First-principles data

- AgAl5 in P-3m1, (10-10)-oriented surface, 7.4 Å thick film: DFT-r2SCAN work function 4.25 eV
- Sn4Bi2P in R-3m, (10-11) surface, 3.7 Å film: TM work function 4.21 eV
- SrCaPtAl in R3m, (11-20) surface, 10.8 Å film: DFT-HSE06 work function 3.05 eV
- Hf4MoGe3 in I4/mcm, (101)-oriented surface, 4.7 Å thick film: DFT-PBEsol work function 3.88 eV
- RhIr2Te6 in C2/m, (100)-oriented surface, 10.0 Å thick film: HISS work function 5.06 eV
- Ta2CN in Cmc21, (110)-oriented surface, 8.2 Å thick film: r2SCAN+rVV10 work function 3.03 eV
- V5Co8 in R-3m, (10-11)-oriented surface, 11.8 Å thick film: BEEF-vdW (remark: doubtful) work function 4.65 eV
- MoRh3Zn2 in P4/mmm, (110)-oriented surface, 6.0 Å thick film: r2SCAN+rVV10 work function 4.81 eV
- In2GaAs2Sb in P-3m1, (10-10)-oriented surface, 10.2 Å thick film: DFT-HSE06 work function 4.06 eV
- AuZn5 in P21/m, (010)-oriented surface, 8.0 Å thick film: HSE12s work function 3.72 eV
- Nb3MoRu2 in Cmmm, (010)-oriented surface, 13.4 Å thick film: DFT-PBEsol work function 4.53 eV
- Mg2PdAu6 in C2/m, (010) surface, 7.9 Å film: DFT-HSE06 work function 4.36 eV
- Hf2Co6B, (111) film, about 9 Å thick, orientation given in the ordered crystal's axes, with iridium in place of the outermost cobalt: DFT-r2SCAN (remark: doubtful) work function 5.20 eV
- TaNbCo in Fmmm, (110)-oriented surface, 8.5 Å thick film: r2SCAN+rVV10 work function 4.26 eV
- rock salt GaTe in Fm-3m, (001)-oriented surface, 17.4 Å thick film: r2SCAN-L work function 4.54 eV
- Nb8In in I4/mmm, (100) surface, 19.7 Å film: HSEsol work function 3.91 eV
- WSnS4 in Cm, sheet, 4 ML: rMS-RPBEl work function 5.77 eV
- VIr2Al8 in Immm, (001)-oriented surface, 5.5 Å thick film: DFT-HSE06 work function 4.50 eV
- FeNi2 in I4/mmm, (110)-oriented surface, 8.7 Å thick film: WC work function 4.53 eV
- BaScSn in P4/nmm, (100) surface, 12.4 Å film: DFT-r2SCAN work function 2.95 eV
- Zr4PtCu in I422, (100)-oriented surface, 6.6 Å thick film: DFT-r2SCAN work function 3.28 eV
- Y2Ni2Ga in Immm, (010)-oriented surface, 5.3 Å thick film: r2SCAN+rVV10 work function 3.80 eV
- Au5In2Sb2 in P-3m1, (11-20) surface, 4.1 Å film: DFT-HSE06 work function 4.74 eV
- ScTiPd2 in P4/mmm, (110)-oriented surface, 8.9 Å thick film: DFT-PBEsol work function 3.79 eV